| crystal | space group | case | method | remark | result |
|---|---|---|---|---|---|
| SnZnO2 | P-1 | (001) surface, 13.3 Å film | HSE06 | - | electron affinity 3.38 eV |
| S5Se3V4 | Cm | - | MACE-MPA-0 (machine-learned potential) | doubtful: it includes the strain energy of another functional's geometry | energy of mixing from VSe2 and VS2 in the P-3m1 structure 0.093 meV/atom |
| CdCu2S3SeSi | Cm | (010)-oriented surface, film 11.6 angstroms in thickness | HISS | - | calculated band gap 2.95 eV |
| BaO2Sr | P-6m2 | - | MACE-MPA-0 (machine-learned potential) | - | volume 19.6 Å³/atom |
| N4TaZr4 | I4/m | neutral V_{Ta}, pure-element reservoirs, 36-atom supercell | HSE06 | doubtful: it includes the strain energy of another functional's geometry | formation energy 2.63 eV |
| GeNi3Pd2RuSi2 | Amm2 | - | PET-OMat-S (machine-learned potential) | - | shear modulus (Hill average) 64.58 GPa; Young's modulus (Hill average) 174.1 GPa; highest zone-centre vibration of the computed cell 374.0 cm⁻¹; energy of mixing from Pd3Ni3GeSi2 and Ru3Ni3GeSi2 in the P-62m structure 12.99 meV/atom; Poisson's ratio (Hill average) 0.348; longitudinal speed of sound in a polycrystal 5.592 km/s |
| MgPd14V | P4/mmm | - | r2SCAN | - | lattice constant a 5.507 Å; lattice constant c 7.837 Å |
| NbPdTiZn | P4mm | neutral Ti_{Pd}, supercell size: 32 atoms | PBEsol | - | density of states within about 0.4 eV of the Fermi level 0.899 states/eV per atom |